First-principles data

WC predicts that aluminum-site titanium (TiAl) in L21 NbRu₂Al (on 1 of 8 sublattice sites) has a DOS within ~0.4 eV of EF of 0.231 states/eV per atom.
r2SCAN+SOC gives lanthanum-site hafnium (HfLa) (site 3 of 5) in La₁₂In₃Ga [P4/mmm, No. 123] (on 1 of 24 sublattice sites) a DOS within ~0.4 eV of EF of 1.105 states/eV per atom.
OFR2 predicts that Co₆Al₅CdSi₃ [P31m, No. 157] (intermediate pair configuration) has a DOS within ~0.4 eV of EF of 0.627 states/eV per atom.
LDA predicts that gold-site platinum (PtAu) (site 2 of 2) in Ca₅Au₄In [P4/mmm, No. 123] (on 1 of 16 sublattice sites) has a DOS within ~0.4 eV of EF of 0.565 states/eV per atom.
rMS-RPBEl gives neutral calcium on the platinum site (CaPt) (next to 2 Ca and 5 La) in CaLa₃Pt₂ [Pmc2₁, No. 26] (24-atom simulation cell) a DOS within ~0.4 eV of EF of 0.952 states/eV per atom.
r2SCAN+SOC gives neutral scandium on the palladium site (ScPd) in ScPdAuZn [F4̄3m, No. 216] (32-atom simulation cell) a DOS within ~0.4 eV of EF of 0.532 states/eV per atom.
PBEsol gives TiAu2Cu [P4/mmm] a DOS within ~0.4 eV of EF of 0.692 states/eV per atom, a spin polarization near EF of 2.43 % and a highest spin magnetic moment among all atomic sites of 0.468 μB.
r²SCAN gives Cu substituting for Ni (site 2 of 7) in PtNi7Ge5Si3 [Pm] (1 in 14) a DOS within ~0.4 eV of EF of 0.306 states/eV per atom.